Calculated properties

ordered Ba₀.₇₅Ca₀.₂₅(11-20) [P-6m2, #187], 6.3 Å thin film | HSEsol | calculated VBM–CBM gap: 0.0 eV
CaMgGe₄O₁₀ [Pmc2₁, #26] | r2SCAN+rVV10 | calculated VBM–CBM gap: 3.5 eV
TiS (titanium(II) sulfide) [P-6m2, #187], Ti-site Mn (MnTi), 1 of 18 replaced | DFT-r2SCAN | density of states within about 0.4 eV of the Fermi energy: 0.315 states/eV per atom | spin polarization near EF: 17.45 % | total spin moment ms of the cell: 2.765 Bohr magnetons | largest single-site spin moment (m_max): 3.830 Bohr magnetons
ordered Cd₀.₆Zn₀.₄Te₀.₆Se₀.₄ [Cm, #8] | Stillinger-Weber (force field) | polycrystalline shear modulus in the Voigt-Reuss-Hill approximation: 24.35 GPa | Hill-averaged Young's modulus: 63.29 GPa | highest Gamma-point phonon wavenumber of the calculated cell: 306.2 1/cm | energy of mixing ΔE_mix (reference states: Cd₃Zn₂Se₅ and Cd₃Zn₂Te₅, both in space group Cm): 28.44 meV atom⁻¹ | Poisson's ratio (Voigt–Reuss–Hill average): 0.300 | vL (polycrystal): 3.847 km/s